Computed values

At the r2SCAN+rVV10 level, the reaction SiH2Cl2(g) → SiH2Cl* + Cl* (dissociative adsorption) at two top atoms that face each other across a trough (bare Si and bare Si) on H/Si(110) surface, H-covered everywhere but the reaction site (1.25 nm² surface cell) shows a d(Si–Si) at the TS (bond formed) of 3.39 Å, a TS distance between the Cl and Si atoms that become bonded of 2.53 Å, a TS bond length of the Si–Cl bond that is cleaved of 2.15 Å and a minimum possible magnitude of the imaginary frequency at the saddle point of 84 cm^-1.